* Sb2O2ICl (P-1): r²SCAN computed band gap 2.44 eV
* Cs-Pb-Bi compound CsPbBi (Imm2, No. 44): HSE computed band gap 0.67 eV
* η-Hf3N2 (R-3m): r²SCAN computed band gap 0.00 eV
* Os-Cu-Be compound OsCu₂Be₃ (P-3m1, No. 164): r²SCAN computed band gap 0.00 eV